compound; symmetry; case; theory; remark; result
hydroxylated monoclinic HfO2(-111), with 2.3 terminal OH and 2.3 bridging OH per nm²; -; "band of the bend of CH bonded to two C and Ru (mixed with the C-C stretch of CH bonded to two C and Ru; the highest in wavenumber of 6 such; 2 modes per cell) at the reacting site after the step O-H* + RuCp2 → O-Ru(C5H5)* + CpH, 1.3 nm² cell"; r2SCAN+rVV10; the product may have lower forms; fraction of the band's vibrational character from the assigned motion 52 %
cubic Y₂O₃; Ia3̄, cubic; substitutional Co impurity at the Y site, Y site in a shell of 6 O, mean radius 2.28 Å, charge states +1 and 0 with net moments of 3 μB and 4 μB respectively, the +1 state being metastable; HISS + one-dimensional multiphonon theory with HSE06 coupling; "the same atoms are lower as another defect; the host also self-traps holes; near or past the s-wave limit, so it only shows fast capture; such values missed their lab check badly, and real capture can be far faster"; hole capture cross-section σp at room temperature via direct multiphonon emission, defect charge q = 0 before capture 2e-14 cm²
amorphous In₂O₃; -; "O atom (bonded to 4 In; 2.81 Å from the defect) at an O vacancy (charge +2; the missing O was bonded to 4 In; nearest metals In at 2.1 Å, In at 2.1 Å, In at 2.6 Å, In at 3.0 Å and In at 3.5 Å)"; r²SCAN; "not checked against measurements; a learned potential made the glass; without the cell's charged background, about 0.2 eV higher per unit of positive charge; with the core hole its sign may differ"; "initial-state chemical shift of the O 1s binding energy from its mean in the defect-free film 0.50 eV; initial-state chemical shift of the O 1s XPS binding energy from the same atom's defect-free value 0.22 eV"
amorphous GeSe2; -; reaction Ge-Se + H2 → Ge-H + H-Se of one molecule with one Ge-Se bond, at one 2.53 Å bond picked for a low transition state, with the attacked Ge bonded to 3 Se, and the leaving Se to 2 Ge at an angle of 89° to the bond, before the molecule comes; r2SCAN+rVV10; a learned potential made the glass; "Bader atomic charge Q of the attacked germanium centre 0.70 e; partial charge (Bader) on the leaving Se -0.55 e"